First-principles data

ReFe2In (No. 225) by SevenNet-0 (machine-learned potential) → mean atomic volume 13.9 Å3/atom
TiFeNiAl (No. 216), +1.5% biaxial strain in the (001) plane by WC → average DOS within approximately ±0.2 eV of the Fermi level 0.764 states/eV per atom, Fermi velocity averaged over the Fermi surface 2.640 10⁵ m/s, near-E_F spin polarization 5.25 %, maximum site-projected spin moment 0.404 Bohr magnetons
HfZr4TaN6 (No. 156) by r2SCAN meta-GGA → average DOS within approximately ±0.4 eV of the Fermi level 0.279 states/eV per atom
Al3BN4 (P-43m), at 3 GPa by r²SCAN+D4 → softest optical mode frequency at q = 0 (negative if unstable) 352.3 cm-1, mean clamped-ion dielectric constant 4.460, mean long-wavelength refractive index 2.112, linear birefringence (e-ray index minus o-ray index) 0.000
FeCo2GaC (No. 123) by PBEsol+SOC → average DOS within approximately ±0.4 eV of the Fermi level 0.974 states/eV per atom, maximum site-projected spin moment 0.534 Bohr magnetons, magnitude of the largest atomic orbital magnetic moment 0.035 Bohr magnetons
CsRb2MnO4 (No. 82), on the lattice of CsRb2ReO4 by r2SCAN meta-GGA (remark: without LO-TO splitting) → highest Γ-point phonon frequency 806 cm-1
Li4AgNI2 (Immm) by PET-MAD-S 1.6 (machine-learned potential) (remark: without LO-TO splitting) → highest Γ-point phonon frequency 605 cm-1
La2PAs (No. 166) by DFT (PBEsol) → ΔE_f -1.55 eV/atom
Ba2CoGa (No. 160), +1% uniaxial strain along [11-20] by r2SCAN meta-GGA → softest optical mode frequency at q = 0 (negative if unstable) 30.64 cm-1
ScNb2Mn3 (P4/mmm), at 8 GPa by r2SCAN meta-GGA (remark: doubtful: the cells may be in different spin or electronic states, so their differences needn't come from the stated change) → average DOS within approximately ±0.2 eV of the Fermi level 0.752 states/eV per atom, near-E_F spin polarization -68.42 %, maximum site-projected spin moment 0.906 Bohr magnetons
ZrW2O8 (No. 164) by r²SCAN+rVV10 (remark: doubtful: it relaxed to a cell whose proportions differ from the given one's by over 8%) → ΔE_f -2.65 eV/atom
CsNa2TaS4 (No. 121) by DFT (PBEsol) → mean atomic volume 28.7 Å3/atom
Rb2TiCl4Br2 (No. 139) by r2SCAN meta-GGA (remark: doubtful) → directionally averaged hole effective mass (harmonic mean) 1.373 mₑ
In2Al5As4Sb3 (No. 160) by N12 → C44 28.13 GPa, Voigt-Reuss-Hill Poisson ratio ν_VRH 0.271, Vickers hardness H_V from an empirical formula 4.744 GPa, isotropic aggregate V_P 4.657 km/s, transverse elastic wave velocity in the polycrystal 2.611 km/s, Debye temperature from elastic constants 290.2 K
RuPd2NiGe2 (No. 115), +1.5% uniaxial strain along [001], other dimensions held by r2SCAN meta-GGA → computed band gap 0.00 eV
Ir4PdAuZn6 (No. 139) by r2SCAN meta-GGA → mass per unit volume 14.60 g/cm3, average nearest-neighbor distance 2.599 Å, unit-cell parameter a 4.309 Å, c-axis lattice parameter 17.95 Å, average bond length from Au to its 14 closest atoms 2.829 Å, average bond length from Pd to its 14 closest atoms 2.830 Å
TiTaAl4 (Amm2) by r2SCAN meta-GGA → unit-cell parameter a 3.981 Å, lattice constant b 3.912 Å, c-axis lattice parameter 12.16 Å, mass per unit volume 5.903 g/cm3, average nearest-neighbor distance 2.715 Å
BaSn2I6 (No. 166) by r2SCAN meta-GGA (remark: doubtful: it includes the strain energy of another functional's geometry) → ΔE_f -1.16 eV/atom
La2InSi2 (Immm) by r2SCAN meta-GGA → ΔE_f -0.71 eV/atom
Cu2MnSnTeSe3 (No. 8) by DFT (PBEsol) → softest optical mode frequency at q = 0 (negative if unstable) 50.39 cm-1
ZrV3P2 (No. 107) by r2SCAN meta-GGA → softest optical mode frequency at q = 0 (negative if unstable) 132.7 cm-1
Li2PbSe3 (No. 44) by DFT (PBEsol) → softest optical mode frequency at q = 0 (negative if unstable) 32.21 cm-1
BaCuAs (No. 187), on the lattice of BaPdAs by r2SCAN meta-GGA → average nearest-neighbor distance 2.834 Å, mean distance between the copper site and the 3 closest atoms 2.515 Å
Mg3GaC (No. 221) by DFT (PBEsol) → average DOS within approximately ±0.2 eV of the Fermi level 0.340 states/eV per atom, polycrystalline shear modulus in the Voigt-Reuss-Hill approximation 43.45 GPa, E_VRH 107.1 GPa, C11 135.0 GPa, C12 32.70 GPa, C44 38.96 GPa